Simulation summary

At the PBEsol level, Cs2CuAuCl6 in I4/mmm shows a V/N of 27.0 Å³/atom.
According to PBEsol, cadmium gadolinium platinum germanide (CdGdPtGe2) in I-4m2 has a V/N of 19.2 Å³/atom.